Calculated properties

According to r²SCAN+rVV10, the reaction Al(acac)2* + F* + Hacac(g) → Al(acac)3* + HF(g) at a top Al atom (originally bonded to 3 O and 3 F) on F-terminated α-Al₂O₃(0001) (15.3 F/nm²) (1.37 nm² slab cell) (remark: not checked against measurements; a state may be metastable) has a reaction energy of the ligand's uptake of 0.73 eV.
At the r²SCAN+rVV10 level, the reaction Hf* + F* + Zn(C2H5)2(g) → Hf(C2H5)* + ZnF(C2H5)(g) at a top Hf atom (originally bonded to 6 F) on glassy HfF₄ (1.39 nm² slab cell) (remark: not checked against measurements; one site of one small amorphous model) shows a reaction energy of the ligand's uptake of 1.07 eV.
According to HSE06-D3(BJ)//r²SCAN+rVV10, the reaction Ni(N2H4)* + N2H4(g) → Ni(N2H4)2* at a top Ni atom (originally bonded to 5 Cl) on NiCl₂(101̄4) (1.44 nm² slab cell) (remark: not checked against measurements) has a reaction energy of the ligand's uptake of -1.63 eV.
At the r²SCAN+rVV10 level, the reaction GaCl3(PMe3)* + PMe3(g) → GaCl3(PMe3)2* at a top Ga atom (originally bonded to 3 O) on bare β-Ga2O3(010) (1.37 nm² cell) (remark: not checked against measurements; a state may be metastable; the surface is metastable, as it has a lower form) shows a reaction energy of the ligand's uptake of -0.65 eV.
At the ωB97M-V//r²SCAN+rVV10 level, the reaction GaCl* + F* + HCl(g) → GaCl2* + HF(g) at a top Ga atom (originally bonded to 6 F) on GaF₃(011̄2) (6-fold coordinated site) (2.01 nm² slab cell) (remark: not checked against measurements; a state may be metastable) shows a reaction energy of the ligand's uptake of 0.19 eV.
At the HSE06-D3(BJ)//r²SCAN+rVV10 level, the reaction Ag(PMe3)* + PMe3(g) → Ag(PMe3)2* at a top Ag atom (originally bonded to 4 Cl) on AgCl(100) (1.81 nm² slab cell) (remark: not checked against measurements; a state is an ion pair, not a neutral adsorbed molecule; a state may be metastable; the whole slab distorted, so it may not be the real surface) shows a reaction energy of the ligand's uptake of -0.84 eV.
At the r²SCAN+rVV10 level, the reaction Zr(hfac)* + F* + Hhfac(g) → Zr(hfac)2* + HF(g) at a top Zr atom (originally bonded to 6 F) on β-ZrF4(-111) (1.80 nm² cell) (remark: not checked against measurements) shows a reaction energy of the ligand's uptake of 0.12 eV.
At the rev-vdW-DF2//r²SCAN+rVV10 level, the reaction Hf(acac)3* + Hacac(g) → Hf(acac)4* + H* (on O) at a top Hf atom (originally bonded to 5 O) on bare amorphous HfO₂ surface (1.19 nm² slab cell) (remark: not checked against measurements; a state may be metastable; crowded by its periodic images; one patch of a glass that a learned potential made) shows a reaction energy of the ligand's uptake of -0.60 eV.
According to RPBE//r²SCAN+rVV10, the reaction La(acac)* + Hacac(g) → La(acac)2* + H* (on O) at a top La atom (originally bonded to 6 O) on clean h-La₂O₃(0001) (1.20 nm² slab cell) (remark: not checked against measurements; crowded by its periodic images) has a reaction energy of the ligand's uptake of -0.31 eV.
At the ωB97M-V//r²SCAN+rVV10 level, the reaction Sn* + F* + CH4(g) → Sn(CH3)* + HF(g) at a top Sn atom (originally bonded to 5 O and 1 F) on surface-fluorinated rutile-type SnO₂(110) with an areal F density of 9.3 nm⁻² (1.29 nm² slab cell) (remark: not checked against measurements; a state may be metastable; sensitive to the slab's thickness) shows a reaction energy of the ligand's uptake of 0.43 eV.
At the HSE06-D3(BJ)//r²SCAN+rVV10 level, the reaction Hf(C2H5)2* + F* + C2H6(g) → Hf(C2H5)3* + HF(g) at a top Hf atom (originally bonded to already come out onto the surface, 6.3 Å from its site, and has 6 F) on fluorinated (1̄11)-oriented slab of monoclinic HfO₂ with 18.3 × 10¹⁴ fluorine atoms per cm² (surface: rebuilt, cell area: 1.31 nm²) (remark: not checked against measurements; the surface has many rebuilt forms, and lower ones may exist; the surface is metastable, as it has a lower form) shows a reaction energy of the ligand's uptake of 2.47 eV.
According to HSE06-D3(BJ)//r²SCAN+rVV10, the reaction Zr(Me2amd)* + F* + H(Me2amd)(g) → Zr(Me2amd)2* + HF(g) (Me2amd = N,N'-dimethylacetamidinate) at a top Zr atom (originally bonded to 6 F) on beta-ZrF₄ (100) (1.54 nm² slab cell) (remark: not checked against measurements; a state may be metastable) has a reaction energy of the ligand's uptake of 0.37 eV.
According to HSE06-D3(BJ)//r²SCAN+rVV10, the reaction In* + pyridine(g) → In(py)* (py = pyridine) at a top In atom (originally bonded to 3 O and 3 F) on fluorinated bixbyite In₂O₃(111) with 3.4 F/nm² (1.78 nm² slab cell) (remark: not checked against measurements; a state may be metastable) has a reaction energy of the ligand's uptake of -0.70 eV.
According to RPBE//r²SCAN+rVV10, the reaction Cu* + CO(g) → Cu(CO)* at a top Cu atom (originally bonded to 4 Cl) on CuCl₂(001) (1.67 nm² slab cell) (remark: not checked against measurements; a lower magnetic state may exist; an electron also moves, which the equation doesn't show; its electronic state is in doubt) has a reaction energy of the ligand's uptake of 0.20 eV.
According to RPBE//r²SCAN+rVV10, the reaction Y(HCOO)2* + HCOOH(g) → Y(HCOO)3* + H* (on O) at a top Y atom (originally bonded to 5 O) on clean (111) surface of bixbyite Y₂O₃ (1.94 nm² slab cell) (remark: not checked against measurements; a state may be metastable) has a reaction energy of the ligand's uptake of -0.75 eV.
According to r²SCAN+rVV10, the reaction Sr* + F* + Zn(C2H5)2(g) → Sr(C2H5)* + ZnF(C2H5)(g) at a top Sr atom (originally bonded to 7 F) on SrF₂(111) (1.29 nm² slab cell) (remark: not checked against measurements) has a reaction energy of the ligand's uptake of 1.99 eV.